Relaxed structures from a DFT study of these cases:
- (cyclopentadienyl)indium adsorbed on a full inhibitor layer of aniline (bound by aniline + OH* → C6H6N* + H2O; 4.5 per nm²) on amorphous Al2O3 with 7.2 OH per nm²
- the reaction O-H* + InCp → O-In* + CpH (InCp = (cyclopentadienyl)indium) at a full inhibitor layer of aniline (bound by aniline + OH* → C6H6N* + H2O; 4.5 per nm²) on amorphous Al2O3 with 7.2 OH per nm²
- the reaction [C6H5N]H* + InCp → [C6H5N]In* + CpH (InCp = (cyclopentadienyl)indium) at a full inhibitor layer of aniline (bound by aniline + OH* → C6H6N* + H2O; 4.5 per nm²) on amorphous Al2O3 with 7.2 OH per nm²
- (cyclopentadienyl)indium adsorbed on a full inhibitor layer of aniline (bound by aniline + OH* → C6H6N* + H2O; 4.5 per nm²), less one molecule per cell, on amorphous Al2O3 with 7.2 OH per nm²
- the reaction O-H* + InCp → O-In* + CpH (InCp = (cyclopentadienyl)indium) at a full inhibitor layer of aniline (bound by aniline + OH* → C6H6N* + H2O; 4.5 per nm²), less one molecule per cell, on amorphous Al2O3 with 7.2 OH per nm²
- the reaction [C6H5N]H* + InCp → [C6H5N]In* + CpH (InCp = (cyclopentadienyl)indium) at a full inhibitor layer of aniline (bound by aniline + OH* → C6H6N* + H2O; 4.5 per nm²), less one molecule per cell, on amorphous Al2O3 with 7.2 OH per nm²

They can include metastable forms and reference structures, such as a clean host or a free molecule. Learned potentials proposed many of the starting structures, and made any amorphous part.

A slab (Al36C29H39InN4O57), relaxed in r2SCAN+rVV10 with the first 52 atoms held:
166
Lattice="10.3634 0 0 -0.0736 10.699 0 0 0 32.5" pbc="T T F"
H 0.559 4.656 6
H 9.607 0.713 6.199
H 5.632 10.403 6.731
O 0.467 5.129 6.829
O 9.748 10.666 6.761
H 9.216 6.821 7.071
O 5.081 10.394 7.52
H 5.85 3.325 7.611
H 1.074 0.032 7.696
O 8.667 6.339 7.703
O 9.895 2.857 7.856
O 7.309 9.059 7.923
O 7.394 1.112 8.008
O 5.21 2.731 8.013
O 2.407 3.369 8.13
Al 9.449 4.684 8.081
Al 1.776 5.05 8.104
O 2.843 6.349 8.106
Al 8.641 10.293 8.097
O 1.708 0.529 8.281
Al 1.059 2.227 8.485
Al 5.694 1.061 8.626
O 7.882 4.029 8.639
O 9.609 8.793 8.656
Al 8.473 2.212 8.85
Al 5.698 9.097 8.78
Al 8.071 7.672 8.858
O 3.776 9.044 9.201
Al 3.864 3.176 9.336
O 0.419 4.942 9.326
O 9.387 0.712 9.424
Al 3.141 7.388 9.432
O 4.031 1.361 9.509
O 6.329 7.542 9.528
Al 2.936 10.63 9.5
O 5.972 10.427 9.972
Al 6.879 4.149 10.114
O 0.801 2.328 10.245
O 5.134 4.168 10.174
Al 10.305 8.272 10.16
O 1.593 7.613 10.329
O 9.011 7.104 10.36
O 7.605 2.534 10.503
O 2.728 4.054 10.619
Al 0.226 0.58 10.739
O 4.096 6.629 10.674
Al 0.954 4.024 10.781
O 1.936 10.629 10.955
O 7.274 5.504 11.122
Al 5.875 6.843 11.183
O 9.971 9.604 11.252
Al 4.009 4.947 11.604
Al 5.859 10.108 11.639
Al 8.899 5.921 11.705
O 10.065 4.533 11.953
Al 8.003 1.802 12.089
Al 2 7.284 12.078
O 9.723 1.301 12.225
O 6.358 8.459 12.224
O 4.375 10.562 12.513
O 6.861 0.539 12.586
O 2.492 5.663 12.566
O 5.245 5.959 12.616
O 0.284 7.416 12.641
Al 2.539 10.403 12.677
O 4.478 3.58 12.78
Al 10.106 9.12 12.897
O 2.733 8.555 13.068
O 7.599 3.107 13.164
O 2.315 1.415 13.352
O 8.625 5.9 13.505
O 0.879 10.23 13.537
Al 6.002 3.384 13.74
Al 0.348 1.2 13.76
Al 3.521 2.538 13.811
Al 9.709 4.318 13.832
Al 7.1 8.548 13.913
O 8.843 8.571 13.943
Al 5.43 0.232 14.022
Al 2.268 5.42 14.3
Al 5.166 6.189 14.315
O 0.231 2.864 14.398
Al 9.955 7.013 14.418
O 5.101 1.918 14.485
O 0.564 5.492 14.52
O 2.62 3.741 14.793
O 6.524 7.166 14.816
O 6.706 10.043 14.842
H 1.675 3.365 14.876
O 6.04 4.735 14.897
O 3.52 6.589 14.854
Al 2.857 8.348 14.949
O 4.095 9.832 14.935
O 9.424 0.833 15.042
Al 7.665 5.617 15.11
O 0.995 7.988 15.143
O 8.655 4.138 15.348
Al 9.301 2.533 15.837
Al 8.105 0.019 15.879
H 6.8 2.076 15.874
O 8.897 6.72 15.919
H 4.341 9.755 15.874
H 1.901 1.479 16.039
H 0.891 8.058 16.102
H 8.596 7.547 16.336
N 7.507 1.731 16.52
N 2.907 8.616 16.824
H 4.075 0.872 16.983
H 5.648 3.565 17.012
H 3.151 5.95 17.031
C 2.046 1.533 17.114
N 8.503 9.462 17.119
H 2.754 9.585 17.096
N 10.219 2.563 17.422
H 9.48 9.369 17.378
C 3.27 1.158 17.654
H 5.966 10.096 17.671
C 7.091 2.186 17.811
C 2.575 6.407 17.825
C 2.411 7.806 17.838
C 1.015 2.042 17.931
C 6.124 3.19 17.911
C 7.661 8.815 18.038
H 9.667 2.963 18.173
C 6.327 9.213 18.193
H 9.149 7.4 18.694
H 2.208 4.536 18.79
C 2.067 5.611 18.84
C 8.116 7.721 18.791
H 8.412 0.895 18.915
C 1.733 8.364 18.942
C 3.502 1.188 19.024
C 7.677 1.689 18.976
C 5.473 8.526 19.045
H 1.617 9.445 18.997
C 5.765 3.704 19.149
H 5.008 4.479 19.203
H 4.448 8.86 19.153
C 1.253 2.031 19.324
H 4.467 0.915 19.43
C 7.255 7.036 19.636
C 5.925 7.425 19.763
C 2.464 1.613 19.851
C 1.402 6.176 19.924
H 0.466 2.383 19.984
C 1.256 7.559 19.967
C 7.326 2.221 20.211
H 7.629 6.181 20.189
C 6.375 3.232 20.305
H 9.537 9.756 20.298
H 5.25 6.888 20.418
H 1.015 5.554 20.721
H 0.751 8.023 20.807
H 2.613 1.644 20.925
H 7.799 1.829 21.104
H 7.058 9.417 21.244
C 9.168 10.127 21.243
H 6.104 3.637 21.273
C 7.857 9.943 21.745
H 0.632 0.521 22.072
C 9.969 0.203 22.179
C 7.774 10.607 22.995
C 9.107 0.5 23.263
In 9.395 8.599 23.34
H 6.896 10.673 23.62
H 9.362 1.088 24.133

A slab (Al36C29H39InN4O57), relaxed in r2SCAN+rVV10 with the first 52 atoms held:
166
Lattice="10.3634 0 0 -0.0736 10.699 0 0 0 32.5" pbc="T T F"
H 0.559 4.656 6
H 9.607 0.713 6.199
H 5.632 10.403 6.731
O 0.467 5.129 6.829
O 9.748 10.666 6.761
H 9.216 6.821 7.071
O 5.081 10.394 7.52
H 5.85 3.325 7.611
H 1.074 0.032 7.696
O 8.667 6.339 7.703
O 9.895 2.857 7.856
O 7.309 9.059 7.923
O 7.394 1.112 8.008
O 5.21 2.731 8.013
O 2.407 3.369 8.13
Al 9.449 4.684 8.081
Al 1.776 5.05 8.104
O 2.843 6.349 8.106
Al 8.641 10.293 8.097
O 1.708 0.529 8.281
Al 1.059 2.227 8.485
Al 5.694 1.061 8.626
O 7.882 4.029 8.639
O 9.609 8.793 8.656
Al 8.473 2.212 8.85
Al 5.698 9.097 8.78
Al 8.071 7.672 8.858
O 3.776 9.044 9.201
Al 3.864 3.176 9.336
O 0.419 4.942 9.326
O 9.387 0.712 9.424
Al 3.141 7.388 9.432
O 4.031 1.361 9.509
O 6.329 7.542 9.528
Al 2.936 10.63 9.5
O 5.972 10.427 9.972
Al 6.879 4.149 10.114
O 0.801 2.328 10.245
O 5.134 4.168 10.174
Al 10.305 8.272 10.16
O 1.593 7.613 10.329
O 9.011 7.104 10.36
O 7.605 2.534 10.503
O 2.728 4.054 10.619
Al 0.226 0.58 10.739
O 4.096 6.629 10.674
Al 0.954 4.024 10.781
O 1.936 10.629 10.955
O 7.274 5.504 11.122
Al 5.875 6.843 11.183
O 9.971 9.604 11.252
Al 4.009 4.947 11.604
Al 5.86 10.109 11.638
Al 8.902 5.921 11.705
O 10.063 4.528 11.952
Al 8.003 1.803 12.088
Al 1.997 7.281 12.076
O 9.723 1.304 12.224
O 6.357 8.458 12.22
O 4.374 10.561 12.51
O 6.859 0.544 12.58
O 2.494 5.663 12.569
O 5.242 5.961 12.62
O 0.277 7.405 12.632
Al 2.538 10.402 12.675
O 4.483 3.579 12.78
Al 10.108 9.113 12.896
O 2.727 8.553 13.065
O 7.606 3.108 13.169
O 2.317 1.414 13.353
O 8.618 5.89 13.505
O 0.878 10.229 13.535
Al 6.006 3.382 13.747
Al 0.346 1.198 13.758
Al 3.523 2.539 13.81
Al 9.696 4.307 13.832
Al 7.095 8.541 13.907
O 8.838 8.564 13.932
Al 5.427 0.231 14.019
Al 2.262 5.422 14.303
Al 5.157 6.186 14.322
O 0.226 2.859 14.404
Al 9.946 7.001 14.413
O 5.103 1.916 14.488
O 0.556 5.482 14.517
O 2.62 3.742 14.789
O 6.518 7.163 14.816
O 6.704 10.041 14.827
H 1.678 3.366 14.876
O 6.035 4.732 14.908
O 3.511 6.591 14.87
Al 2.843 8.353 14.945
O 4.098 9.827 14.927
O 9.421 0.828 15.037
Al 7.661 5.616 15.115
O 0.982 7.981 15.125
O 8.646 4.13 15.357
Al 9.302 2.524 15.842
H 6.797 2.081 15.942
O 8.893 6.719 15.915
H 4.334 9.754 15.869
Al 8.033 10.698 15.862
H 1.895 1.499 16.024
H 0.858 8.089 16.079
H 8.601 7.561 16.319
N 7.522 1.703 16.55
N 2.854 8.685 16.809
H 4.091 0.919 16.935
H 2.72 9.667 17.037
C 2.061 1.57 17.094
H 3.041 6.034 17.136
N 8.484 9.403 17.07
H 5.819 3.637 17.193
N 10.216 2.55 17.432
H 9.45 9.323 17.372
C 3.296 1.209 17.617
H 5.932 10.065 17.557
C 2.297 7.931 17.832
C 1.037 2.07 17.925
C 7.155 2.098 17.873
C 2.438 6.531 17.886
C 7.615 8.789 17.995
C 6.268 3.161 18.059
C 6.284 9.203 18.12
H 9.658 2.927 18.189
H 9.078 7.376 18.695
C 8.052 7.718 18.785
H 8.402 0.651 18.859
H 1.999 4.714 18.918
C 1.871 5.791 18.912
C 1.569 8.549 18.871
H 1.462 9.632 18.865
C 3.548 1.246 18.982
C 7.717 1.479 18.992
C 5.421 8.566 19
H 4.401 8.916 19.094
C 1.304 2.084 19.313
C 5.946 3.598 19.337
H 4.517 0.964 19.372
H 5.254 4.423 19.456
C 7.184 7.086 19.663
C 2.525 1.677 19.824
C 5.861 7.501 19.775
C 1.16 6.416 19.933
C 1.024 7.8 19.905
H 0.528 2.444 19.982
C 7.391 1.923 20.267
H 7.547 6.254 20.256
C 6.512 2.986 20.449
H 5.183 7.023 20.47
H 0.719 5.834 20.734
H 0.472 8.306 20.69
H 2.689 1.714 20.896
H 7.83 1.425 21.125
H 2.839 9.842 21.108
H 6.264 3.328 21.447
H 5.164 0.495 21.678
C 3.613 9.526 21.791
C 4.801 10.237 22.089
H 2.895 7.525 22.451
C 3.645 8.301 22.5
C 5.568 9.452 22.984
C 4.853 8.256 23.24
H 6.539 9.707 23.381
H 5.184 7.441 23.867
In 3.444 10.178 24.305

A slab (Al36C29H39InN4O57), relaxed in r2SCAN+rVV10 with the first 52 atoms held:
166
Lattice="10.3634 0 0 -0.0736 10.699 0 0 0 32.5" pbc="T T F"
H 0.559 4.656 6
H 9.607 0.713 6.199
H 5.632 10.403 6.731
O 0.467 5.129 6.829
O 9.748 10.666 6.761
H 9.216 6.821 7.071
O 5.081 10.394 7.52
H 5.85 3.325 7.611
H 1.074 0.032 7.696
O 8.667 6.339 7.703
O 9.895 2.857 7.856
O 7.309 9.059 7.923
O 7.394 1.112 8.008
O 5.21 2.731 8.013
O 2.407 3.369 8.13
Al 9.449 4.684 8.081
Al 1.776 5.05 8.104
O 2.843 6.349 8.106
Al 8.641 10.293 8.097
O 1.708 0.529 8.281
Al 1.059 2.227 8.485
Al 5.694 1.061 8.626
O 7.882 4.029 8.639
O 9.609 8.793 8.656
Al 8.473 2.212 8.85
Al 5.698 9.097 8.78
Al 8.071 7.672 8.858
O 3.776 9.044 9.201
Al 3.864 3.176 9.336
O 0.419 4.942 9.326
O 9.387 0.712 9.424
Al 3.141 7.388 9.432
O 4.031 1.361 9.509
O 6.329 7.542 9.528
Al 2.936 10.63 9.5
O 5.972 10.427 9.972
Al 6.879 4.149 10.114
O 0.801 2.328 10.245
O 5.134 4.168 10.174
Al 10.305 8.272 10.16
O 1.593 7.613 10.329
O 9.011 7.104 10.36
O 7.605 2.534 10.503
O 2.728 4.054 10.619
Al 0.226 0.58 10.739
O 4.096 6.629 10.674
Al 0.954 4.024 10.781
O 1.936 10.629 10.955
O 7.274 5.504 11.122
Al 5.875 6.843 11.183
O 9.971 9.604 11.252
Al 4.009 4.947 11.604
Al 5.86 10.109 11.639
Al 8.899 5.92 11.704
O 10.065 4.532 11.952
Al 8.003 1.802 12.088
Al 2.001 7.284 12.078
O 9.723 1.301 12.224
O 6.36 8.46 12.223
O 4.373 10.564 12.512
O 6.86 0.541 12.586
O 2.491 5.662 12.565
O 5.245 5.959 12.614
O 0.284 7.417 12.642
Al 2.538 10.404 12.677
O 4.478 3.58 12.778
Al 10.105 9.121 12.897
O 2.733 8.555 13.067
O 7.602 3.109 13.164
O 2.313 1.416 13.351
O 8.625 5.9 13.504
O 0.878 10.23 13.538
Al 6.002 3.384 13.74
Al 0.345 1.2 13.761
Al 3.52 2.538 13.809
Al 9.705 4.315 13.832
Al 7.1 8.548 13.912
O 8.843 8.571 13.942
Al 5.428 0.233 14.022
Al 2.266 5.422 14.3
Al 5.166 6.189 14.313
O 0.224 2.862 14.402
Al 9.956 7.013 14.417
O 5.1 1.918 14.483
O 0.562 5.489 14.519
O 2.623 3.743 14.793
O 3.521 6.588 14.849
O 6.524 7.165 14.815
O 6.701 10.042 14.84
H 1.684 3.369 14.891
O 6.038 4.735 14.894
Al 2.861 8.346 14.948
O 4.09 9.835 14.934
O 9.414 0.831 15.038
Al 7.664 5.616 15.109
O 1 7.983 15.148
O 8.65 4.138 15.35
Al 9.294 2.531 15.835
Al 8.097 0.019 15.879
H 6.79 2.074 15.869
O 8.896 6.72 15.918
H 4.337 9.758 15.872
H 1.893 1.492 16.035
H 0.904 8.02 16.111
H 8.592 7.548 16.331
N 7.495 1.729 16.517
N 2.93 8.601 16.828
H 4.068 0.879 16.973
H 5.657 3.586 16.993
C 2.037 1.533 17.11
H 3.261 5.945 17.052
N 8.498 9.459 17.116
H 2.752 9.565 17.104
N 10.203 2.546 17.428
H 9.478 9.353 17.358
C 3.261 1.153 17.647
H 5.967 10.096 17.703
C 7.069 2.184 17.806
C 2.638 6.381 17.82
C 2.429 7.775 17.826
C 1.003 2.027 17.931
C 6.114 3.199 17.898
C 7.666 8.811 18.043
H 9.643 2.926 18.183
C 6.334 9.211 18.218
H 9.158 7.389 18.671
H 2.286 4.498 18.768
C 2.111 5.569 18.813
C 8.128 7.712 18.784
H 8.357 0.871 18.923
C 1.692 8.31 18.904
C 3.489 1.163 19.017
C 7.63 1.672 18.977
H 1.545 9.388 18.954
C 5.738 3.707 19.133
C 5.491 8.525 19.081
H 4.991 4.492 19.179
H 4.469 8.86 19.203
C 1.239 1.999 19.325
H 4.454 0.886 19.422
C 7.277 7.024 19.636
C 2.449 1.573 19.848
C 5.951 7.42 19.788
C 1.38 6.111 19.865
C 1.192 7.489 19.905
H 0.45 2.342 19.987
C 7.259 2.195 20.211
H 7.655 6.164 20.179
C 6.318 3.216 20.296
H 9.926 10.147 20.412
H 5.284 6.882 20.451
H 0.976 5.475 20.644
H 0.632 7.936 20.721
H 2.595 1.585 20.923
H 7.708 1.789 21.109
H 7.494 9.25 21.12
H 6.031 3.614 21.262
C 9.399 10.388 21.325
C 8.118 9.916 21.698
C 9.928 0.572 22.336
H 0.503 1.107 22.336
C 7.782 10.505 22.942
C 8.928 0.644 23.337
In 9.769 8.893 23.43
H 6.857 10.36 23.481
H 8.97 1.244 24.233

A slab (Al36C24H34N4O57), relaxed in r2SCAN+rVV10 with the first 52 atoms held:
155
Lattice="10.3634 0 0 -0.0736 10.699 0 0 0 30" pbc="T T F"
H 0.559 4.656 6
H 9.607 0.713 6.199
H 5.632 10.403 6.731
O 0.467 5.129 6.829
O 9.748 10.666 6.761
H 9.216 6.821 7.071
O 5.081 10.394 7.52
H 5.85 3.325 7.611
H 1.074 0.032 7.696
O 8.667 6.339 7.703
O 9.895 2.857 7.856
O 7.309 9.059 7.923
O 7.394 1.112 8.008
O 5.21 2.731 8.013
O 2.407 3.369 8.13
Al 9.449 4.684 8.081
Al 1.776 5.05 8.104
O 2.843 6.349 8.106
Al 8.641 10.293 8.097
O 1.708 0.529 8.281
Al 1.059 2.227 8.485
Al 5.694 1.061 8.626
O 7.882 4.029 8.639
O 9.609 8.793 8.656
Al 8.473 2.212 8.85
Al 5.698 9.097 8.78
Al 8.071 7.672 8.858
O 3.776 9.044 9.201
Al 3.864 3.176 9.336
O 0.419 4.942 9.326
O 9.387 0.712 9.424
Al 3.141 7.388 9.432
O 4.031 1.361 9.509
O 6.329 7.542 9.528
Al 2.936 10.63 9.5
O 5.972 10.427 9.972
Al 6.879 4.149 10.114
O 0.801 2.328 10.245
O 5.134 4.168 10.174
Al 10.305 8.272 10.16
O 1.593 7.613 10.329
O 9.011 7.104 10.36
O 7.605 2.534 10.503
O 2.728 4.054 10.619
Al 0.226 0.58 10.739
O 4.096 6.629 10.674
Al 0.954 4.024 10.781
O 1.936 10.629 10.955
O 7.274 5.504 11.122
Al 5.875 6.843 11.183
O 9.971 9.604 11.252
Al 4.009 4.947 11.604
Al 5.86 10.108 11.638
Al 8.9 5.921 11.706
O 10.065 4.532 11.953
Al 8.003 1.803 12.088
Al 1.998 7.283 12.078
O 9.723 1.302 12.224
O 6.358 8.458 12.221
O 4.374 10.562 12.509
O 6.86 0.542 12.583
O 2.493 5.663 12.568
O 5.244 5.959 12.618
O 0.282 7.412 12.64
Al 2.539 10.402 12.677
O 4.48 3.581 12.781
Al 10.106 9.118 12.896
O 2.731 8.554 13.066
O 7.601 3.108 13.166
O 2.316 1.415 13.352
O 8.623 5.897 13.506
O 0.879 10.229 13.537
Al 6.003 3.384 13.745
Al 0.349 1.2 13.758
Al 3.521 2.539 13.811
Al 9.704 4.314 13.833
Al 7.098 8.544 13.909
O 8.841 8.569 13.94
Al 5.427 0.234 14.018
Al 2.265 5.422 14.303
Al 5.162 6.187 14.318
O 0.228 2.862 14.399
Al 9.951 7.009 14.42
O 5.102 1.919 14.488
O 0.56 5.488 14.521
O 2.621 3.743 14.793
O 6.521 7.164 14.815
O 6.701 10.042 14.831
H 1.679 3.367 14.881
O 6.037 4.733 14.905
O 3.516 6.591 14.861
Al 2.852 8.352 14.947
O 4.089 9.841 14.927
O 9.424 0.829 15.038
Al 7.664 5.617 15.112
O 0.991 7.984 15.143
O 8.65 4.134 15.352
Al 9.302 2.528 15.837
Al 8.105 0.006 15.863
H 6.796 2.08 15.922
O 8.893 6.721 15.921
H 4.32 9.767 15.87
H 1.906 1.491 16.036
H 0.884 8.056 16.102
H 8.596 7.559 16.327
N 7.518 1.711 16.538
N 2.899 8.651 16.816
H 4.083 0.888 16.976
C 2.055 1.553 17.109
H 5.776 3.621 17.147
H 3.184 6 17.099
N 8.487 9.42 17.081
H 2.729 9.624 17.063
N 10.22 2.566 17.422
H 9.46 9.341 17.36
C 3.281 1.18 17.648
H 5.93 10.051 17.572
C 2.388 7.859 17.838
C 1.026 2.061 17.928
C 7.142 2.121 17.855
C 2.579 6.465 17.865
C 6.233 3.168 18.021
C 7.641 8.82 18.032
H 9.669 2.967 18.172
C 6.304 9.217 18.162
H 9.135 7.454 18.76
H 8.415 0.715 18.866
H 2.216 4.615 18.872
C 2.053 5.688 18.887
C 8.105 7.781 18.85
C 1.665 8.435 18.903
H 1.527 9.514 18.923
C 3.515 1.213 19.017
C 7.713 1.531 18.984
C 5.462 8.596 19.073
H 4.435 8.929 19.161
C 1.272 2.063 19.319
C 5.905 3.624 19.291
H 4.478 0.931 19.421
H 5.195 4.437 19.396
C 2.482 1.644 19.846
C 7.257 7.164 19.759
C 1.342 6.27 19.932
C 5.929 7.562 19.876
C 1.164 7.651 19.934
H 0.49 2.428 19.979
C 7.38 1.993 20.251
C 6.482 3.043 20.413
H 7.641 6.356 20.372
H 5.265 7.08 20.583
H 0.939 5.661 20.731
H 0.617 8.126 20.74
H 2.63 1.673 20.92
H 7.827 1.521 21.118
H 6.227 3.397 21.405

A slab (Al36C29H39InN4O57), relaxed in r2SCAN+rVV10 with the first 52 atoms held:
166
Lattice="10.3634 0 0 -0.0736 10.699 0 0 0 32.5" pbc="T T F"
H 0.559 4.656 6
H 9.607 0.713 6.199
H 5.632 10.403 6.731
O 0.467 5.129 6.829
O 9.748 10.666 6.761
H 9.216 6.821 7.071
O 5.081 10.394 7.52
H 5.85 3.325 7.611
H 1.074 0.032 7.696
O 8.667 6.339 7.703
O 9.895 2.857 7.856
O 7.309 9.059 7.923
O 7.394 1.112 8.008
O 5.21 2.731 8.013
O 2.407 3.369 8.13
Al 9.449 4.684 8.081
Al 1.776 5.05 8.104
O 2.843 6.349 8.106
Al 8.641 10.293 8.097
O 1.708 0.529 8.281
Al 1.059 2.227 8.485
Al 5.694 1.061 8.626
O 7.882 4.029 8.639
O 9.609 8.793 8.656
Al 8.473 2.212 8.85
Al 5.698 9.097 8.78
Al 8.071 7.672 8.858
O 3.776 9.044 9.201
Al 3.864 3.176 9.336
O 0.419 4.942 9.326
O 9.387 0.712 9.424
Al 3.141 7.388 9.432
O 4.031 1.361 9.509
O 6.329 7.542 9.528
Al 2.936 10.63 9.5
O 5.972 10.427 9.972
Al 6.879 4.149 10.114
O 0.801 2.328 10.245
O 5.134 4.168 10.174
Al 10.305 8.272 10.16
O 1.593 7.613 10.329
O 9.011 7.104 10.36
O 7.605 2.534 10.503
O 2.728 4.054 10.619
Al 0.226 0.58 10.739
O 4.096 6.629 10.674
Al 0.954 4.024 10.781
O 1.936 10.629 10.955
O 7.274 5.504 11.122
Al 5.875 6.843 11.183
O 9.971 9.604 11.252
Al 4.009 4.947 11.604
Al 5.875 10.109 11.637
Al 8.893 5.924 11.695
O 10.082 4.572 11.956
Al 7.995 1.811 12.095
Al 2.01 7.288 12.091
O 9.71 1.295 12.21
O 6.37 8.454 12.204
O 4.389 10.547 12.5
O 6.874 0.525 12.606
O 2.487 5.653 12.565
O 5.243 5.955 12.617
O 4.473 3.557 12.735
O 0.306 7.465 12.682
Al 2.554 10.43 12.707
Al 10.111 9.165 12.904
O 2.752 8.558 13.081
O 7.555 3.096 13.172
O 2.305 1.476 13.335
O 8.654 5.955 13.497
O 0.887 10.277 13.535
Al 0.376 1.263 13.72
Al 5.963 3.396 13.728
Al 9.772 4.4 13.839
Al 3.475 2.624 13.853
Al 7.092 8.552 13.88
Al 5.387 0.276 14.008
O 8.836 8.637 13.962
O 0.152 2.897 14.324
Al 2.307 5.361 14.305
Al 5.135 6.178 14.318
Al 9.981 7.082 14.437
O 5.075 1.941 14.499
O 0.609 5.572 14.564
O 3.501 6.615 14.848
O 6.511 7.169 14.78
O 2.876 3.852 14.93
O 6.039 4.744 14.898
O 6.614 10.015 14.852
O 3.809 10.073 14.904
O 9.436 0.854 15.044
Al 2.848 8.359 14.959
Al 7.656 5.644 15.064
O 0.986 8.137 15.193
O 8.656 4.196 15.328
Al 9.28 2.577 15.726
Al 8.066 0.039 15.799
H 6.791 2.142 15.837
H 3.642 10.463 15.772
O 8.911 6.715 15.905
H 0.722 8.558 16.02
N 7.487 1.748 16.468
H 8.624 7.44 16.473
N 3.131 8.468 16.841
H 1.147 0.63 16.883
H 1.165 6.552 16.88
H 6.282 8.424 16.971
H 5.779 3.682 17.076
H 3.932 9.01 17.145
N 8.646 9.653 17.115
In 2.511 3.574 17.231
N 10.227 2.9 17.327
H 9.546 9.997 17.44
C 7.032 2.086 17.781
H 9.785 3.707 17.761
C 1.709 6.701 17.803
C 6.904 8.097 17.797
C 1.012 0.858 17.94
C 2.751 7.651 17.888
C 6.124 3.138 17.95
C 8.148 8.716 18.009
C 0.297 2.013 18.305
H 5.57 6.523 18.356
C 6.517 7.007 18.568
H 1.98 9.811 18.6
H 8.187 0.593 18.809
H 0.462 5.31 18.836
C 1.52 -0.001 18.909
C 7.482 1.405 18.914
C 1.31 5.981 18.929
C 3.373 7.788 19.149
C 8.924 8.275 19.096
C 5.67 3.485 19.217
H 4.956 4.295 19.326
H 4.178 8.508 19.256
H 9.882 8.748 19.287
C 7.314 6.55 19.611
C 0.152 2.286 19.674
C 8.507 7.214 19.881
H 9.965 3.172 19.976
C 7.032 1.766 20.177
H 7.006 5.699 20.205
C 1.938 6.13 20.157
C 2.984 7.048 20.249
C 1.347 0.27 20.26
C 6.122 2.804 20.34
H 6.432 9.311 20.428
C 0.664 1.425 20.632
H 9.141 6.887 20.699
H 4.397 0.254 20.756
H 7.393 1.218 21.039
H 1.619 5.556 21.017
H 1.676 10.291 21.003
H 3.506 7.203 21.188
H 5.764 3.072 21.327
C 5.806 9.343 21.311
C 4.661 10.232 21.49
H 0.522 1.657 21.681
C 5.946 8.576 22.409
H 6.699 7.818 22.573
C 4.107 10.008 22.697
H 3.248 10.509 23.121
C 4.881 8.935 23.396
H 4.251 8.075 23.66
H 5.304 9.288 24.346
